Computed values

gas-phase ion-pair formation e⁻ + Pt(OH)(acac) → Pt(OH)⁺ + acac⁻ + e⁻, acac: acetylacetonato | r2SCAN-D4//ωB97X-D3(BJ) (remark: not checked against measurements) | 0 K thermochemical threshold energy: 10.18 eV